Crystal  Space group  Method  Calculated direct gap E<sub>g</sub>^dir [eV]  Calculated band gap with SOC [eV]
CaBiCrO<sub>5</sub>  P2<sub>1</sub>/c  r2SCAN+U  0.60  0.52